Computed values

clean Si(001)-2×1 with rebonded SB steps, reaction Si3H8(g) → SiH(SiH3)2* + H* (dissociative adsorption) at the two atoms of the upper terrace's last dimer (bare Si and bare Si), 4.73 nm² cell / transition-state theory on HSE06-D3(BJ)//r²SCAN+rVV10 (remark: r2SCAN+rVV10 missed its lab check on barriers; the steps were kept buckled, though a level form with spins is lower in some methods) / log10 k (s⁻¹) for barrier crossing from the adsorbed state, 800 °C: 10.0 / log10 k (s⁻¹) for barrier crossing from the adsorbed state, 1000 °C: 10.4
alpha-cristobalite SiO2 (101) surface, single silanol coverage 4.9 /nm², reaction O-SiMe3* + SiH2Cl2 → O-SiH2Cl* + SiMe3Cl (inhibitor's displacement; following O-H* + SiMe3(NMe2) → O-SiMe3* + HNMe2; the grafted Si is bonded to one O of the surface), surface supercell of 1.63 nm² / transition-state theory on ωB97M-V//r²SCAN+rVV10 (remark: not checked against measurements) / log10 k (s⁻¹) for barrier crossing from the adsorbed state, 300 °C: -9.2 / log10 k (s⁻¹) for barrier crossing from the adsorbed state, 400 °C: -6.3